{"formula": "K2CdGe", "sg": "Cmcm", "case": "fixed K2CdSn cell", "xc": "r2SCAN", "modulus of rigidity (Hill average) [GPa]": 6.27, "isotropic Young's modulus in the Voigt–Reuss–Hill (VRH) scheme [GPa]": 15.26, "Poisson's ratio (Hill)": 0.218, "polycrystalline longitudinal elastic wave velocity v_l [km/s]": 2.451, "transverse acoustic velocity v_T in polycrystalline form [km/s]": 1.472}
{"formula": "Ag2CdSiTe4", "sg": "Ama2", "xc": "optPBE-vdW", "density of states within about 0.4 eV of the Fermi energy [states/eV per atom]": 0.376}
{"formula": "AlAsS4", "sg": "I-4", "xc": "r2SCAN", "modulus of rigidity (Hill average) [GPa]": 15.19, "isotropic Young's modulus in the Voigt–Reuss–Hill (VRH) scheme [GPa]": 37.40, "C11 [GPa]": 42.57, "C12 [GPa]": 1.05, "C13 [GPa]": 23.44}
{"formula": "CaSeO3", "sg": "P21/c", "case": "biaxial ε_∥ = +0.75%, (010) plane", "xc": "MACE-MPA-0 (machine-learned potential)", "strain energy per atom [meV/atom]": 0.471, "mean in-plane normal stress in the tension-positive convention [GPa]": 0.656}
{"formula": "NaInHfF6", "sg": "P312", "xc": "PET-OMat-S (machine-learned potential)", "lowest optical phonon frequency at Γ (imaginary shown as negative) [cm⁻¹]": 50.17}
{"formula": "CoPS", "sg": "P21/c", "xc": "PBE0", "absorption edge at α = 10 μm⁻¹ [eV]": 2.875, "reflectance R at λ = 589 nm [%]": 35.73, "refractive index n (λ = 589 nm)": 3.971, "589 nm extinction coefficient": 0.000, "refractive index n (λ = 193 nm)": 2.249, "193 nm extinction coefficient": 2.229}
{"formula": "Sc4RhCu2In", "sg": "R-3m", "case": "P = 16 GPa", "xc": "PBEsol", "density of states within about 0.2 eV of the Fermi energy [states/eV per atom]": 0.625}
{"formula": "C2HgN2Se2", "sg": "C2/m", "case": "at 2 GPa", "xc": "r²SCAN+D3(BJ)", "remark": "doubtful", "average electron effective mass [m_e]": 0.79}
{"formula": "Ni6N", "sg": "P-31m", "xc": "LDA", "density of states within about 0.2 eV of the Fermi energy [states/eV per atom]": 1.136}
{"formula": "Ta5Au", "sg": "C2/m", "xc": "HSE06", "density of states within about 0.2 eV of the Fermi energy [states/eV per atom]": 0.593}
{"formula": "Tl2CuNiCl6", "sg": "P-3m1", "xc": "PET-OMat-S (machine-learned potential)", "formation energy per atom [eV/atom]": -0.9}
{"formula": "Sr3CoNbO7", "sg": "Aea2", "xc": "PBE+U", "maximum local spin moment [μ_B]": 2.940}
{"formula": "RbReF6", "sg": "Fm-3m", "xc": "PBEsol", "net spin moment [μB per atom]": 0.2}
{"formula": "B2Al3N4P", "sg": "I-4m2", "xc": "r2SCAN", "mass density [g/cm³]": 3.220, "mean nearest-neighbour distance [Å]": 1.822, "lattice parameter a [Å]": 3.019, "c [Å]": 21.45, "mean distance between the boron site and the 2 closest atoms [Å]": 1.736}
{"formula": "Sn3GeSi8", "sg": "Cm", "xc": "PET-OMat-S (machine-learned potential)", "lowest optical phonon frequency at Γ (imaginary shown as negative) [cm⁻¹]": 21.80}
{"formula": "Fe2Co2Al", "sg": "R-3m", "xc": "r2SCAN", "K_0 [GPa]": 174}
{"formula": "Li3SbO4", "sg": "I4/mmm", "xc": "vdW-DF2", "orientationally averaged effective hole mass (harmonic average) [m_e]": 1.488, "modulus of rigidity (Hill average) [GPa]": 64.20, "isotropic Young's modulus in the Voigt–Reuss–Hill (VRH) scheme [GPa]": 150.2, "C11 [GPa]": 194.8, "C12 [GPa]": 60.48}
{"formula": "TiWN", "sg": "P4/nmm", "xc": "PBEsol+SOC", "theoretical band gap E_g [eV]": 0.0}
{"formula": "C6H10F6N2Si", "sg": "P2/c", "case": "P = 2 GPa", "xc": "r²SCAN+D3(BJ)", "average electron effective mass [m_e]": 1.97}
{"formula": "MgSn2ZnO4", "sg": "Imm2", "xc": "HSE06+D3", "lattice parameter a [Å]": 5.446, "b-axis length [Å]": 5.532, "c [Å]": 8.846, "mass density [g/cm³]": 4.874, "mean nearest-neighbour distance [Å]": 2.043}
{"formula": "Pb4Zr3O10", "sg": "I4/mmm", "xc": "r2SCAN", "theoretical band gap E_g [eV]": 2.6}
{"formula": "SrPtCu4", "sg": "P-6m2", "xc": "LDA", "theoretical band gap E_g [eV]": 0.0}
{"formula": "MgCu5S5Se", "sg": "P3m1", "xc": "PBEsol", "density of states within about 0.4 eV of the Fermi energy [states/eV per atom]": 0.655}
{"formula": "Mg2InSbO6", "sg": "R3", "case": "uniaxial strain ε = -2% along [0001]", "xc": "PET-OMAD-S (machine-learned potential)", "volume [Å3/atom]": 11}